DFT results

formula & space group & case & theory & remark & result \\
\hline
C₂₂H₁₂S₄ & P-1 & - & DFT (LDA) & doubtful & hole mass (harmonic mean over directions) 4.152 m_e \\
PtAuAg₂ & R-3m & +2.4% uniaxial strain along [0001], other dimensions held & EAM (force field) & - & energy relative to the unstrained cell 4.902 meV/atom; uniaxial stress, positive in tension 3.912 GPa \\